[HSE06+D3(BJ)] S vacancy near the interface between amorphous HfO2 and monolayer MoS2, HfO2 on top, 1.5 Å into the monolayer MoS2 from interface 2, total charge 0, reaction: the S vacancy + H2 → 2 H on its cations (remark: one path at one site in one model; not checked against measurements): energy of the initial state relative to the neutral site alone and H2 in the gas = -0.08 eV, energy of the final state relative to the neutral site alone and H2 in the gas = -0.57 eV
[r²SCAN+rVV10] O vacancy near the Al2O3/In-terminated InP(001) interface, 0.1 Å into the amorphous Al2O3 from interface 1, the upper cation-terminated (001) face of InP against Al2O3, total charge 0, reaction: the O vacancy + H2 → 2 H on its cations (remark: one path at one site in one model; not checked against measurements): energy of the initial state relative to the neutral site alone and H2 in the gas = 0.63 eV, energy of the transition state relative to the neutral site alone and H2 in the gas = 1.54 eV
[HSE06 hybrid DFT] O vacancy near the SiO2/polar-GaN interfaces, 6.1 Å into the amorphous SiO2 from interface 1, the Ga face, (0001), of GaN against SiO2, total charge 0, reaction: Si-Si + H2 → Si-H + H-Si (remark: one path at one site in one model; may include a change elsewhere in the stack; not checked against measurements): energy of the initial state relative to the neutral site alone and H2 in the gas = 0.13 eV, energy of the transition state relative to the neutral site alone and H2 in the gas = 2.09 eV, energy of the final state relative to the neutral site alone and H2 in the gas = -1.75 eV
[RPBE] an O vacancy near the interface of HfO2 on Si(001), 1.0 Å into the amorphous HfO2 from interface 2, the lower (001) face of Si against HfO2, total charge 0, reaction: the O vacancy + H2 → 2 H on its cations (remark: one path at one site in one model; the H2 is bound to the site; may include a change elsewhere in the stack; not checked against measurements): energy of the initial state relative to the neutral site alone and H2 in the gas = 1.02 eV, energy of the transition state relative to the neutral site alone and H2 in the gas = 1.10 eV, energy of the final state relative to the neutral site alone and H2 in the gas = 0.03 eV